First-principles data

Calculations on neutral antisite molybdenum on the tellurium sublattice in ordered MoSe1.5Te0.5 (R3m, no. 160) (24-atom cell, chemical potentials of the pure elements) with MACE-MPA-0 (machine-learned potential) (remark: doubtful: it includes the strain energy of another functional's geometry) yield an E_f of 3.03 eV.

Calculations on the (100) surface of USbSe (P4/nmm) (4.1 Å film) with PBEsol yield a vacuum work function of 4.34 eV.

Calculations on a (100)-oriented AgYSe2 surface (P-421m, no. 113) (16.6 Å thick layer) with HSE06 yield a theoretical band-gap energy of 2.09 eV.

Calculations on the (010) surface of FeCo6Ga5 (Cmmm) (6.0 Å film) with HSE06 (remark: doubtful: the cells may be in different spin or electronic states, so their differences needn't come from the stated change) yield a vacuum work function of 4.68 eV.